DFT results

formula & symmetry & method & mean distance from Sc to its 12 nearest neighbours [Å] \\
\hline
ScMgB$_{4}$ & Immm & GGA-PBE & 2.515 \\